First-principles data

crystal	system	functional	remark	result
Ta segregated to the coincidence interface between Cu(001) and TiN(001)	substituting for Cu 1.3 Å from the interface plane, one solute atom per 0.83 nm², matched at 13:9 surface cells, rotated by 33.7°, TiN strained by 1.5% and 1.5%	r2SCAN	not checked against measurements; an idealized interface, with no sites tried inside the TiN	solute segregation energy, referenced to a substitutional site in bulk Cu (negative values favour segregation) -1.19 eV
Au at the coincidence interface of Cu(111) with O-terminated α-quartz SiO2(0001)	substituting on the most open Cu site, one solute atom per 0.66 nm², matched at 4:1 surface cells, rotated by 0°, SiO2 strained by 2.8% and 2.8%	r2SCAN	not checked against measurements; an idealized interface, with no sites tried inside the SiO2	solute segregation energy, referenced to a substitutional site in bulk Cu (negative values favour segregation) 1.18 eV
interfacial V in the Cu(111)/Ta-TaN(0001) coincidence interface (Ta-terminated TaN, WC structure type)	substituting for Cu 1.1 Å from the interface plane, one solute atom per 0.66 nm², matched at 4:3 surface cells, rotated by 30°, TaN strained by -0.6% and -0.6%	r2SCAN	not checked against measurements; an idealized interface, with no sites tried inside the TaN	solute segregation energy, referenced to a substitutional site in bulk Cu (negative values favour segregation) -0.25 eV
Hf atom at the Cu/Ta$_{2}$N coincidence interface with Cu(111) parallel to Ta-terminated trigonal Ta$_{2}$N(0001)	substituting on the most compressed Cu site, one solute atom per 0.72 nm², matched at 13:9 surface cells, rotated by 13.9°, Ta2N strained by -1.2% and -1.2%	r2SCAN	not checked against measurements; an idealized interface, with no sites tried inside the Ta2N	solute segregation energy, referenced to a substitutional site in bulk Cu (negative values favour segregation) 0.27 eV
Fe impurity at the Σ5 (210)[001] symmetric tilt grain boundary in face-centered cubic Cu	one solute atom per 0.86 nm²	PBEsol	the same calculation in r2SCAN missed its lab check	segregation energy at the most stable site, relative to a substitutional site in bulk Cu (negative = favorable segregation) 0.03 eV
Sc at the coincidence boundary between Cu (111) and Ru (0001)	substituting for Cu 3.2 Å from the interface plane, one solute atom per 0.72 nm², matched at 13:12 surface cells, rotated by 16.1°, Ru strained by -2.7% and -2.7%	r2SCAN	not checked against measurements; an idealized interface, with no sites tried inside the Ru	solute segregation energy, referenced to a substitutional site in bulk Cu (negative values favour segregation) -0.13 eV
Cl segregant at the O-terminated Cu(111)/α-Al$_{2}$O$_{3}$(0001) coincidence interface	substituting for Cu 2.7 Å from the interface plane, one solute atom per 0.72 nm², matched at 13:4 surface cells, rotated by 13.9°, Al2O3 strained by -4.2% and -4.2%	r2SCAN	not checked against measurements; an idealized interface, with no sites tried inside the Al2O3; the host has moments that may be an artifact	solute segregation energy, referenced to a substitutional site in bulk Cu (negative values favour segregation) -0.27 eV
Rh segregant at the coincidence interface between Cu(111) and β-Si$_{3}$N$_{4}$(0001)	one solute atom per 0.50 nm², matched at 9:1 surface cells, rotated by 0°, Si3N4 strained by -0.3% and -0.3%	PBEsol	not checked against measurements; an idealized interface, with no sites tried inside the Si3N4	segregation energy at the most stable site, relative to a substitutional site in bulk Cu (negative = favorable segregation) -0.30 eV
Sn at the coincidence interface of Cu(111) with two sheets of 2H-MoS2	one solute atom per 1.04 nm², matched at 19:12 surface cells, rotated by 6.6°, MoS2 strained by -0.2% and -0.2%	r²SCAN+rVV10	not checked against measurements; an idealized interface, with no sites tried inside the MoS2	segregation energy at the most stable site, relative to a substitutional site in bulk Cu (negative = favorable segregation) 0.05 eV
zinc segregated at the Cu(111)∥Al-terminated wz-AlN(0001) coincidence interface	substituting on the most open Cu site, one solute atom per 0.72 nm², matched at 13:9 surface cells, rotated by 13.9°, AlN strained by -2.2% and -2.2%	r2SCAN	not checked against measurements; an idealized interface, with no sites tried inside the AlN	solute segregation energy, referenced to a substitutional site in bulk Cu (negative values favour segregation) 0.02 eV
Ca at the coincidence interface of Cu(111) with bcc Ta(110)	one solute atom per 0.78 nm², matched at 14:10 surface cells, rotated by 10.2°, Ta strained by 3.1% and -2.7%	r2SCAN	not checked against measurements; an idealized interface, with no sites tried inside the Ta	segregation energy at the most stable site, relative to a substitutional site in bulk Cu (negative = favorable segregation) -0.45 eV